When the aqueous-phase oxidation of Al(OH)2(H2O)-AsH2 (a model cluster for AlAs) with H2O2 at the Al-As bond (with 3 extra water molecules treated explicitly, 1 mol L⁻¹ etchant, oxidation via a multistep mechanism) is calculated with PBE0-D3(BJ)/SMD//B3LYP-D4 (remark: this method missed its lab check; includes the metal's uptake of water; the metal may hold too few waters), the Gibbs free energy of association of the separated reactants into the reactant complex at 25 °C is -15.3 kJ/mol, the free energy of the Al–O bond-forming transition state TS1 relative to the isolated reactants at 25 °C is 6.0 kJ/mol, the Gibbs free energy of the first intermediate (bond intact, new non-water ligand on the metal) relative to the separated reactants at 25 °C is 3.2 kJ/mol, the Gibbs free energy of TS2 (2 H transfers) relative to the separated reactants at 25 °C is 9.2 kJ/mol, the free energy of intermediate 2, with the bond unbroken and a new non-aqua ligand on the metal centre, relative to the isolated reactants at 25 °C is -11.8 kJ/mol and the TS3 ΔG relative to infinitely separated reactants, As-O bond formation, Al-As bond cleavage, O-O bond cleavage and H transfer, 25 °C is 34.2 kJ/mol.

We ran ωB97X-D3(BJ) on the gas-phase abstraction VOCl3 + SiCl3 → VOCl2 + SiCl4 and found that its V Hirshfeld charge (first product) is 0.57 e, its newly formed Si–Cl bond distance in product 2 is 2.02 angstrom, its MBO(Si–Cl) for the new bond in the second product is 1.25 and its charge on the silicon centre in the second product by Hirshfeld partitioning is 0.34 e.

We ran r2SCAN+rVV10 on the reaction Ga (second layer) + Si (top layer) → Ga (top layer) + Si (second layer) (direct exchange between the top two layers; the two bonded atoms swap places directly, with no adatom or vacancy to help) on adsorbate-free Si(001)-(2×1) strained biaxially by −3.0% in the surface plane (2.22 nm² simulation cell) (remark: not checked against measurements; the reference surface relaxed to a lower form) and found that its energy change of the reaction is -0.50 eV.

We ran optB88-vdW//rev-vdW-DF2 on N2O adsorbed on the Mo(110) surface with 2.3 preadsorbed Cp ligands per nm² (periodic surface cell of 1.75 square nanometres) (remark: the same calculation in rev-vdW-DF2 missed its lab check on clean surfaces; an adsorbed state may be short-lived; it may split as it lands) and found that its energy of adsorption (negative = exothermic) is -3.34 eV.

We ran r2SCAN+rVV10 on a surface Ti atom (bonded to 8 Si, and to N and Zr of the adsorbate; 0.2 Å above the adsorbate-free surface's top heavy atom) beside reacted ZrCp(NMe2)3 (split into C9H17N2Zr (on Si and Ti) and C2H6N (on Ti)) on clean C54-TiSi2(001) (adsorbate coverage of 0.64 per nm²) (remark: the thin slab distorts; the surface is metastable, as it has a lower form; other products may be lower) and found that its min. Ti-Si bond distance is 2.69 angstrom, its longest Ti–Si bond is 2.96 angstrom, its d(Ti–N_ads) is 2.01 angstrom and its d(Ti–Zr_ads) is 3.52 angstrom.

We ran PBEsol on HSE06 geometries on a vacancy on the Ga sublattice paired with a Mn substitutional on Ga in wurtzite gallium nitride (P63mc, #186) (charge 0, spin 5/2, about Cs symmetry, nucleus: Ga with 4 N at 1.95 Å, 3.19 Å from the atom with the most spin, mean of 2 alike) (remark: may be spin-contaminated; not a gapped ground state in this method; the isotropic part lacks core polarization) and found that its A_iso(⁶⁹Ga) is 9.59 MHz and its b(⁶⁹Ga) (axial hf term, A∥ = a + 2b) is 0.69 MHz.

When the gas-phase reaction MoCp2 + Si(OH)(NH2)3 → MoH(OSi(NH2)3)Cp2 (second reactant: a molecular model of a silanol on nitride; surface modeled: silicon nitride) is calculated with transition-state theory with Eckart tunneling on r2SCAN-D4//ωB97X-D3(BJ) (remark: not checked against measurements; needs a change of spin, so may be far slower; another path, which needs no crossing of spins, may set the rate), the log10 k (k in cm³ molecule⁻¹ s⁻¹, 100 °C, singlet path, high-pressure limit) is -19.0, the log10 k (k in cm³ molecule⁻¹ s⁻¹, 200 °C, singlet path, high-pressure limit) is -18.5, the log10 k (k in cm³ molecule⁻¹ s⁻¹, 300 °C, singlet path, high-pressure limit) is -18.1 and the log10 k (k in cm³ molecule⁻¹ s⁻¹, 400 °C, singlet path, high-pressure limit) is -17.8.

We ran RPBE on rescaled r2SCAN geometries on an unsupported (101) film with a thickness of 1.25 nm, made of IrSi (iridium monosilicide) (Pnma, #62) (slab of 18 atomic planes cleaved to leave Ir 0.21 Å above the underlying Si plane on each face, conduction along [010] at 300 K) (remark: not checked against measurements; functionals differ widely on its moments) and found that its ballistic-limit G/W is 10.1 G₀/nm, its Sharvin conductance per unit cross section GSh/A is 0.619 ×10¹⁵ S/m², its Sharvin conductance per unit area relative to the bulk value is 0.916 and its conductivity normalised by its bulk value at the same constant τ is 0.728.

We ran r2SCAN+rVV10 on a polar o-phase (Pca21) Hf0.5Zr0.5O2 (100) film with 6 layers of metal ions and vacuum on both sides (c is the polar axis, cation planes alternate between Hf and Zr, top and bottom surfaces each carry 1 excess O as peroxide per cell (26 Å²)) (remark: not checked against measurements; the bare film is only metastable) and found that its energy change on O2 uptake by the bare film to form peroxide, per oxygen atom added (negative if favored) is -0.054 eV and its ionisation energy change ΔIE from the bare film (bulk band-edge reference, two-face average) is -0.14 eV.

When the band of the O-H stretch of hydrogen-bonded OH bonded to Si (the higher in wavenumber of 2 such; 2 modes per cell) at the reacting site before the step O-H* + HfCl4 → O-HfCl3* + HCl on α-quartz SiO2(0001), geminal silanol density 9.7 nm⁻² (slab model with a cell area of 1.4 nm²) is calculated with r2SCAN+rVV10, the mean bond length ⟨r⟩ of the stretching bonds is 0.975 angstrom, the Cartesian force constant of the bonded pair projected onto the bond axis is 44.0 eV/Å² and the H···O hydrogen bond distance is 2.03 angstrom.

We ran PBE0-D3(BJ)//ωB97X-D3(BJ) on gas-phase ligand exchange between WOF4 and GeH4 to form WH(O)F3 and GeH3F (remark: not checked against measurements) and found that its ΔHr(T = 298 K) is 81.1 kJ/mol.

When an ordered alloy formed by replacing 1 out of every 8 Ti atoms with Hf in TiN (titanium nitride) (Fm-3m, #225) (neutral Ti7HfN8 cell of symmetry Fm-3m, in tension along [100], other stresses relaxed) is calculated with DFT (r2SCAN), the volumetric strain at a tensile strain of 1% is 0.6 %, the volumetric strain at a tensile strain of 2.5% is 1.6 %, the volumetric strain at a tensile strain of 5% is 3.3 %, the volumetric strain at a tensile strain of 7.5% is 5.1 %, the volumetric strain at a tensile strain of 10% is 6.8 % and the volumetric strain at a tensile strain of 12.5% is 8.5 %.